Simulation summary

[HSE06] InAlP₂ [#115], Ni_In defect (remark: this method missed its lab check on levels): emission width at 300 K (electron capture at charge 0) = 0.27 eV
[HSE06] InAl₃As₄ [#215], Pd_Al defect, ordered alloy: emission width at 300 K (electron capture at charge 0) = 0.24 eV